Calculated properties

Crystal, Symmetry, Case, Theory, Theoretical band gap [eV]
NbCoGa2, P4/mmm, "-3% uniaxial strain along [100], other dimensions held", r2SCAN+rVV10, 0.00
chalcopyrite beryllium silicon nitride, -, +1% biaxial strain in the (110) plane, HSE, 4.89
W2AlC, P63/mmc, "-2.25% biaxial strain in the (10-10) plane, other dimensions held", optB88-vdW, 0.00
MgCdZn2Te4, P-42m, -, HISS, 2.50
InAsSnS, R3m, -, AM05, 0.00
Hf2WNi, P4/mmm, -, HSEsol, 0.00
CaAs2O6, P-31m, -, HSE, 5.42
CaAgSeI, R-3m, -, r2SCAN+D3(BJ), 2.00